Crystal, Case, Theory, Remark, Result
non-crystalline In–Ga–Zn oxide with [In]:[Ga]:[Zn] = 2:1:2, "In atom (bonded to 5 O; 3.71 Å from the defect) at an O vacancy (charge +2; the missing O was bonded to 3 In; nearest metals In at 2.3 Å, In at 2.4 Å, In at 2.5 Å, Zn at 3.2 Å and In at 3.4 Å)", HSE06 on r²SCAN geometries, "such values missed their lab check, which had only other elements; a learned potential made the glass; includes a lasting rearrangement of the glass", C_Q(¹¹⁵In) -163 MHz
amorphous In-Ga-Zn oxide (In:Ga:Zn = 3:1:1), "In atom (bonded to 6 O at 2.09 to 2.34 Å), defect-free, quenched sample 7", HSE06 on r²SCAN geometries, "such values missed their lab check, which had only other elements; a learned potential made the glass", C_Q(¹¹⁵In) -184 MHz
amorphous InGaO_x (In/Ga = 1/1), "In atom (bonded to 6 O; 3.64 Å from the defect) at an O vacancy (charge 0; the missing O was bonded to 2 In and 1 Ga; nearest metals Ga at 1.6 Å, In at 2.0 Å, In at 2.3 Å, In at 3.6 Å and In at 3.7 Å)", HSE06 on r²SCAN geometries, "such values missed their lab check, which had only other elements; a learned potential made the glass", C_Q(¹¹⁵In) 204 MHz
non-crystalline In–Ga–Zn oxide with [In]:[Ga]:[Zn] = 2:3:1, "In atom (bonded to 5 O; 2.75 Å from the defect) at interstitial H (charge -1; as a hydroxyl; nearest metals Ga at 2.3 Å, Ga at 2.4 Å, In at 2.7 Å, In at 2.8 Å and In at 3.0 Å)", HSE06 on r²SCAN geometries, "such values missed their lab check, which had only other elements; a learned potential made the glass; metals trap two of the electrons, and in HSE06 such forms are almost never as stable as charge +1; includes a lasting rearrangement of the glass", C_Q(¹¹⁵In) -373 MHz
amorphous InZnO_x (In/Zn = 1/1), "In atom (bonded to 5 O; to 6 O without the defect; 2.80 Å from the defect) at interstitial H (charge -1; as a hydroxyl; nearest metals Zn at 2.5 Å, Zn at 2.7 Å, In at 2.8 Å, In at 2.8 Å and In at 3.0 Å)", HSE06 on r²SCAN geometries, "such values missed their lab check, which had only other elements; a learned potential made the glass; it may ionize in a larger cell; metals trap two of the electrons, and in HSE06 such forms are almost never as stable as charge +1", C_Q(¹¹⁵In) 223 MHz
amorphous InGaO_x (In/Ga = 1/2), "In atom (bonded to 6 O; to 5 O without the defect; 3.51 Å from the defect) at interstitial H (charge -1; as H on metal; nearest metals Ga at 1.7 Å, In at 2.1 Å, Ga at 2.5 Å, Ga at 3.1 Å and Ga at 3.4 Å)", r²SCAN, "such values missed their lab check, which had only other elements; a learned potential made the glass; usually not the lowest form at this charge", C_Q(¹¹⁵In) -147 MHz; quadrupolar asymmetry 0.61
amorphous InZnO_x (In/Zn = 1/3), "In atom (bonded to 5 O; 3.95 Å from the defect) at interstitial H (charge -1; as H on metal; nearest metals Zn at 1.7 Å, In at 1.9 Å, Zn at 2.2 Å, In at 2.5 Å and Zn at 2.9 Å)", r²SCAN, "such values missed their lab check, which had only other elements; a learned potential made the glass; usually not the lowest form at this charge", C_Q(¹¹⁵In) 176 MHz; quadrupolar asymmetry 0.82
amorphous In-Zn oxide (In:Zn = 5:1), "In atom (bonded to 6 O at 2.08 to 2.23 Å), defect-free, quenched sample 3", HSE06 on r²SCAN geometries, "such values missed their lab check, which had only other elements; a learned potential made the glass", C_Q(¹¹⁵In) 148 MHz